the YSb(100) (Fm-3m)/Sr3P2O8(01-12) (R-3m) interface was studied in r2SCAN+rVV10, where its minimum distance across the interface d_min equals 2.34 Å and its interfacial dipole energy equals 1.80 eV. the LaBi(100) (Fm-3m)/CdP2(100) (Pna2_1) interface was studied in r2SCAN+rVV10, where its minimum distance across the interface d_min equals 2.93 Å and its interfacial dipole energy equals -0.27 eV.